DFT results

## ZnHfN2 (P3m1), (11-20) surface, 9.7 Å film
DFT-HSE06 results
calculated band gap: 3.1 eV

## CrRu2 (100) (C2/m), 9.3 Å film
MACE-MPA-0 (machine-learned potential) results
E_surf: 2.9 J/m²